First-principles data

formula; symmetry; functional; density of states within about 0.2 eV of the Fermi level [states/eV per atom]
D022 NbAl3; I4/mmm; vdW-DF-cx; 0.132